First-principles data

Within ωB97X-D3(BJ), the gas-phase protolysis TaH3Cp2 + CH3SH → TaH3(CH3S)Cp + CpH is found to have a first reactant's reacting Ta–C bond length of 2.38 Å, a Mayer bond order in reactant 1 of the Ta–C bond involved in the reaction of 2.00, a Ta Hirshfeld charge (first reactant) of 0.25 e, a H–S bond length (reacting bond, second reactant) of 1.34 Å and a MBO(H–S) for the reacting bond in the second reactant of 0.98.
the exit-channel complex of the gas-phase TaH(CH<sub>3</sub>)<sub>2</sub>Cl<sub>2</sub> + BH<sub>3</sub> → TaH<sub>2</sub>(CH<sub>3</sub>)Cl<sub>2</sub> + BH<sub>2</sub>CH<sub>3</sub> ligand exchange (calculated as a singlet) was studied in ωB97X-D3(BJ), where its Ta–C distance (bond broken in the reaction) equals 3.81 Å, its Ta–C Mayer BO (bond cleaved in the reaction) equals 0.00, its B–H distance (bond broken in the reaction) equals 1.29 Å, its B–H Mayer BO (bond cleaved in the reaction) equals 0.54, its Ta–H separation for the bond created by the reaction equals 1.95 Å and its MBO(Ta–H) for the bond formed during the reaction equals 0.40.